Q: What does r2SCAN meta-GGA give for a Fe1 I1 O6 Sr1(11-20) slab (space group P312, #149) (5.2 Å thin film) (remark: not the ground state; doubtful: two programs disagree under PBEsol)?
A: The largest local magnetic moment (spin contribution) is 2.108 μ_B.

Q: What does DFT (PBEsol) give for a Ca1 O8 V3(110) slab (space group C2/m, #12) (9.3 Å thin film)?
A: The largest local magnetic moment (spin contribution) is 0.559 μ_B.

Q: What does vdW-DF2 give for double perovskite Ba2CoReO6 (remark: not the ground state)?
A: The largest local magnetic moment (spin contribution) is 2.186 μ_B.

Q: What does r2SCAN+rVV10 give for a Cr1 Mn1 O6 Y2(010) slab (space group P2_1/c, #14) (5.6 Å thin film) (remark: not the ground state)?
A: The largest local magnetic moment (spin contribution) is 3.261 μ_B.

Q: What does AM05 give for the point defect Cl_O (site 2 of 3) in La2 O6 W1 (space group P2_1/c, #14) (8.33% Cl-doped) (remark: doubtful: differences from other cells or methods may come from unequal k-meshes, smearings or other settings)?
A: The largest local magnetic moment (spin contribution) is 0.544 μ_B.

Q: What does TASK give for Cl6 Ge1 K1 V1 (space group P312, #149)?
A: The largest local magnetic moment (spin contribution) is 2.314 μ_B.

Q: What does DFT (PBEsol) give for a F1 O1 Sm1(010) slab (space group Pnma, #62) (3.7 Å thin film)?
A: The largest local magnetic moment (spin contribution) is 4.907 μ_B.

Q: What does r2SCAN meta-GGA give for O6 Ta2 V1 (space group C2/m, #12)?
A: The largest local magnetic moment (spin contribution) is 2.376 μ_B.

Q: What does r2SCAN+D3(BJ)-ATM give for an O7 P1 V3(11-20) slab (space group R3m, #160) (12.0 Å thin film)?
A: The largest local magnetic moment (spin contribution) is 1.654 μ_B.

Q: What does r2SCAN meta-GGA give for PbFCl-type NdSeF?
A: The largest local magnetic moment (spin contribution) is 2.728 μ_B.

Task: estimate the r2SCAN meta-GGA result for Cd substituting for Ag in CsAgTeS3 (space group P21/c) (1 in 4).
Answer: largest local magnetic moment (spin contribution) 0.076 μ_B

Task: estimate the r2SCAN+rVV10 result for In2 Mn1 O8 Te1 (space group Cmmm, #65).
Answer: largest local magnetic moment (spin contribution) 2.626 μ_B

Q: What does r2SCAN meta-GGA give for the point defect In_Ti (site 1 of 2) in La2 O9 Si1 Ti2 (space group C2/m, #12) (1/4 substitution)?
A: The largest local magnetic moment (spin contribution) is 0.219 μ_B.

Task: estimate the HSE06 hybrid DFT result for Ba3 Mn1 O6 Sb2 (space group P-3, #147).
Answer: largest local magnetic moment (spin contribution) 4.365 μ_B

Task: estimate the HSE12 result for CuCoCl3Br (space group P1).
Answer: largest local magnetic moment (spin contribution) 2.637 μ_B

Q: What does HSE12s give for a Ca2 F8 Rh1(001) slab (space group C2/m, #12) (4.2 Å thin film)?
A: The largest local magnetic moment (spin contribution) is 0.710 μ_B.

Q: What does r2SCAN+rVV10 give for a Cs1 S1 Se2 V1(010) slab (space group P-1, #2) (13.1 Å thin film)?
A: The largest local magnetic moment (spin contribution) is 1.439 μ_B.

Q: What does PBEsol+SOC give for B8 Mo1 U2 W1 (space group Amm2, #38) (remark: doubtful)?
A: The largest local magnetic moment (spin contribution) is 0.319 μ_B.

Q: What does r2SCAN+rVV10 give for the neutral point defect V_Se (7-fold site) in Co1 Na6 Se4 (space group P6_3mc, #186) (44-atom supercell)?
A: The largest local magnetic moment (spin contribution) is 2.409 μ_B.

Q: What does r2SCAN meta-GGA give for a F6 In1 Mn1 V1(11-20) slab (space group P312, #149) (8.2 Å thin film)?
A: The largest local magnetic moment (spin contribution) is 4.443 μ_B.

Task: estimate the rSCAN result for Cu1 O3 Si1 (space group Pmma, #51) (remark: not the ground state).
Answer: largest local magnetic moment (spin contribution) 0.693 μ_B

Task: estimate the HSE06 hybrid DFT result for a sheet of Mo2VSe6 (space group Cm) (1 layer).
Answer: largest local magnetic moment (spin contribution) 1.333 μ_B

Task: estimate the WC result for Cu8 O15 P1 Sc8 (space group P3m1, #156).
Answer: largest local magnetic moment (spin contribution) 0.474 μ_B

Task: estimate the r2SCAN+rVV10 result for HfVF6 (space group Fm-3m).
Answer: largest local magnetic moment (spin contribution) 2.404 μ_B

Q: What does DD-r2SCANH give for the neutral point defect V_F in F1 Gd1 S1 (space group P4/nmm, #129) (24-atom supercell) (remark: doubtful)?
A: The largest local magnetic moment (spin contribution) is 6.806 μ_B.

Q: What does MVS give for a Co2 Cu1 F8 Sr1(010) slab (space group Cmmm, #65) (7.2 Å thin film)?
A: The largest local magnetic moment (spin contribution) is 2.921 μ_B.

Task: estimate the PBEsol+SOC result for alpha-Gd2NCl3 (remark: doubtful).
Answer: largest local magnetic moment (spin contribution) 6.739 μ_B and maximum absolute site-resolved orbital moment m_orb 0.022 μ_B

In experiments on Cr2 O3 (corundum, R-3c), the ordered moment is 2.76 μB (for Cr).
Q: What does DFT (PBEsol) give for Cr2 O3 (space group Immm, #71) (remark: not the ground state)?
A: The largest local magnetic moment (spin contribution) is 2.813 μ_B.

Task: estimate the PBEsol+U result for an isolated sheet of Mn2 Ni1 O8.
Answer: largest local magnetic moment (spin contribution) 1.567 μ_B

Measurements on DyVO4 (I41/amd) find an ordered moment of 9 μB (for Dy, 1.85 K).
Task: estimate the HSEsol result for DyVO4 (space group I41/amd).
Answer: largest local magnetic moment (spin contribution) 4.940 μ_B

Task: estimate the r2SCAN+rVV10 result for the point defect Co_Sn in α-Sn (space group Fd-3m, #227) (1/32 substitution).
Answer: largest local magnetic moment (spin contribution) 1.872 μ_B

Task: estimate the HSE12s result for a Cl6 Cr1 Rb1 V1(11-20) slab (space group P312, #149) (12.4 Å thin film) (remark: doubtful: the result may owe much to the strain of another method's geometry).
Answer: largest local magnetic moment (spin contribution) 3.492 μ_B